Computed values

We ran RPBE//rev-vdW-DF2 on MoF<sub>6</sub>* → MoF<sub>5</sub>* + F* on Mo(321) already carrying 5.4 × 10¹⁴ CH<sub>3</sub>/cm² (1.11 nm² cell) (remark: further bonds break past the saddle) and found that its energy of the activated complex relative to the reactant in the gas phase is -1.65 eV.
We ran optB88-vdW//rev-vdW-DF2 on the reaction Ir(CH2CHCH2)3* → Ir(CH2CHCH2)2(CH2CHCH)* + H* on Ir(211) precovered with 7.7 CO per nm² (1.82 nm² cell) (remark: the same calculation in rev-vdW-DF2 missed its lab check on clean surfaces' barriers; any barrier to entering the layer is left out) and found that its energy of the activated complex relative to the reactant in the gas phase is -1.73 eV.
When the reaction Si2H6* → 2 SiH3* on Ru(10-15) precovered with 2.4 Me-amd per nm² (1.69 nm² cell, Me-amd: N,N'-dimethylacetamidinate) is calculated with RPBE//rev-vdW-DF2 (remark: the barrier may be far too high, as the path may not begin at the reactant's lowest pose; any barrier to entering the layer is left out; only an estimate, as no saddle converged), the energy of the activated complex relative to the reactant in the gas phase is -1.16 eV.